W₂S₂TeSe (#44); DFT (LDA) (remark: doubtful: it includes the strain energy of another functional's geometry); mixing energy relative to WSSe and WSTe in the P-6m2 structure -1.019 meV atom⁻¹